compound	space group	case	functional	remark	result
trigonal SnSi3	P3m1	-	GFN1-xTB (tight binding)	without LO-TO splitting	top zone-centre optical mode 448 cm^-1
orthorhombic Mo3WS8	Imm2	-2% biaxial strain parallel to (010)	GFN1-xTB (tight binding)	doubtful: it relaxed to a cell whose proportions differ from the given one's by over 8%	strain energy per atom 9.046 meV atom⁻¹; average of the two in-plane principal stresses (tension taken as positive) -4.267 GPa
monoclinic TiWTa2	C2/c	-	PW91	-	computed band gap 0.00 eV
cubic CaSnO3	-	-	DFT (PBEsol)	-	electron band mass 0.20 m0